(2×2)-O_fcc/Ir(111) at θ_O = 0.25, surface Ir atom (bonded to H and 9 Ir; 1.2 Å below the adsorbate-free surface's top heavy atom) beside intact adsorbed SiMe4, adsorbed at an areal density of 0.98/nm² / PBEsol ΔSCF on r²SCAN+rVV10 geometries (remark: its lab check passed, but had no case like this) / core-level Ir 4f7/2 binding energy (from the Fermi level, calibrated to one measured line): 60.34 eV / core-level Ir 4f7/2 binding-energy shift (relative to the substrate's own line): -0.47 eV